First-principles data

1. MoTe4Br [P-1], at 2 GPa: PBE0@PBE theoretical bandgap energy 1.71 eV
2. ZrSrO2Te [P4/mmm, No. 123]: GGA-PBE average electron effective mass 0.29 m0
3. In2NP [P3m1], +0.8% uniaxial strain along [1-100]: PBE+D3 mean atomic volume 20.9 A^3/atom
4. zeta-Zn13Fe, biaxial ε∥ = -2%, (001) plane: GGA-PBE theoretical bandgap energy 0.00 eV
5. Al4Te [P4_2/nmc, No. 137]: r²SCAN density of states within about 0.2 eV of the Fermi energy 0.411 states/eV per atom
6. InCr2LiF8 [I422, No. 97], spin-restricted: GGA-PBE lattice parameter a 5.037 angstrom, c lattice constant 10.26 angstrom, calculated density 4.818 g/cm³, mean distance to the closest neighbouring atom 2.161 angstrom
7. titanium orthosilicate (TiSiO4) [Cmmm, No. 65], biaxial ε∥ = -0.75%, (001) plane: HSEsol theoretical direct gap Eg,dir 2.603 eV
8. NiCo3SiGe [Pm, No. 6]: GGA-PBE total magnetic moment per atom 0.29 Bohr magnetons per atom